According to PET-OMAD-S+D3(BJ) (machine-learned potential), ordered Cd0.4Zn0.6S0.4Se0.6 in Imm2 has a frequency of the lowest Γ-point optical mode (negative values denote imaginary frequencies) of 30.64 cm^-1.
At the MACE-MPA-0 (machine-learned potential) level, Ca2CdBi2 in Cmc21 shows a frequency of the lowest Γ-point optical mode (negative values denote imaginary frequencies) of 35.38 cm^-1.
At the PBEsol level, NbCuAl in I4mm shows a frequency of the lowest Γ-point optical mode (negative values denote imaginary frequencies) of 167.2 cm^-1.
At the MACE-MPA-0 (machine-learned potential) level, HfZrMo in I4mm shows a frequency of the lowest Γ-point optical mode (negative values denote imaginary frequencies) of 92.08 cm^-1.
According to SevenNet-l3i5 (machine-learned potential), ordered Sn0.5Ge0.5Se0.5Te0.5 in R3m has a frequency of the lowest Γ-point optical mode (negative values denote imaginary frequencies) of 53.89 cm^-1.
According to SevenNet-l3i5 (machine-learned potential), V11Mo in Immm has a frequency of the lowest Γ-point optical mode (negative values denote imaginary frequencies) of 74.51 cm^-1.
According to PET-OMat-S (machine-learned potential), CoPt2Pd2 in I4/mmm has a frequency of the lowest Γ-point optical mode (negative values denote imaginary frequencies) of 72.55 cm^-1.
According to PBEsol, Zr6MoRh in I4/mmm has a frequency of the lowest Γ-point optical mode (negative values denote imaginary frequencies) of 108.3 cm^-1.
At the PBEsol level, ordered InP0.2As0.6Sb0.2 in Imm2 shows a frequency of the lowest Γ-point optical mode (negative values denote imaginary frequencies) of 34.40 cm^-1.
At the SevenNet-l3i5 (machine-learned potential) level, Fe4Ge in I4/m (remark: doubtful: it relaxed to a cell whose proportions differ from the given one's by over 8%) shows a frequency of the lowest Γ-point optical mode (negative values denote imaginary frequencies) of 123.6 cm^-1.
According to SevenNet-0 (machine-learned potential), Mg2Sc2Ir4B in I4/mmm has a frequency of the lowest Γ-point optical mode (negative values denote imaginary frequencies) of 61.93 cm^-1.
According to PET-MAD-S 1.6 (machine-learned potential), TaCu2Zn3 in P4/mmm has a frequency of the lowest Γ-point optical mode (negative values denote imaginary frequencies) of 95.20 cm^-1.
According to EAM (force field), AgCu2Al4 in I4mm has a frequency of the lowest Γ-point optical mode (negative values denote imaginary frequencies) of 60.74 cm^-1.
At the PBEsol level, SrAg2InGa in Imm2 shows a frequency of the lowest Γ-point optical mode (negative values denote imaginary frequencies) of 55.86 cm^-1.
According to SevenNet-l3i5 (machine-learned potential), Ta3Ru2Al in P4/mmm has a frequency of the lowest Γ-point optical mode (negative values denote imaginary frequencies) of 37.75 cm^-1.
According to EAM (force field), Co2Pd3Ni4 in C2/m has a frequency of the lowest Γ-point optical mode (negative values denote imaginary frequencies) of 123.3 cm^-1.